Computed values

r2SCAN+U gives VP₂O₇(001) surface (space group C2/c) a surface energy of 0.83 J/m2.
the study of adsorption in BEEF-vdW (on RPBE's structures) gives Rh₇Bi₄S₄(001) surface (space group C2/m) a spread of the adsorption energy of OOH over BEEF-vdW's ensemble of 0.36 eV.
r2SCAN+rVV10 predicts that LaGaOS₂ (space group Pbcm) has a magnetic moment of 0.00 μB/atom.
r2SCAN+rVV10 predicts that SbSe₂ (space group C2/m) has a computed least direct gap of 0.96 eV.